CsKBi3 (space group Fmmm) / r²SCAN / formation energy: -0.39 eV/atom
CrAg2 (space group I4/mmm) / HSE06 / formation energy: 0.15 eV/atom
BeHgZn2S4 (space group R3m) / PET-OMAD-S (machine-learned potential) / formation energy: -0.67 eV/atom
In2Al4P5Sb (space group P3m1) / r²SCAN / formation energy: -0.50 eV/atom
CoNi4 (space group I4/m) / r²SCAN / formation energy: 0.00 eV/atom
Nb7Si (space group I4/mmm) / AM05 / formation energy: -0.11 eV/atom
In4NP2Sb (space group Pm) / GGA-PBEsol / formation energy: 0.05 eV/atom
Zr2FeIr2CoAl2 (space group P-4m2) / r²SCAN (remark: doubtful: it includes the strain energy of another functional's geometry) / formation energy: -0.76 eV/atom
Al3In2N5 (space group Immm) / SevenNet-0 (machine-learned potential) / formation energy: -0.44 eV/atom
C11H20N2O3 (space group P1) / HSE06+D3(BJ) (remark: doubtful: it includes the strain energy of another functional's geometry) / formation energy: -0.34 eV/atom
IrRu4Ni3 (space group P2/m) / LDA / formation energy: 0.13 eV/atom
Ti2Ta2Nb2C3 (space group C2/m) / r²SCAN / formation energy: -0.70 eV/atom